DFT results

crystal, symmetry, functional, calculated band gap [eV]
GaLuO3, P3m1, RPBE+D3, 0.8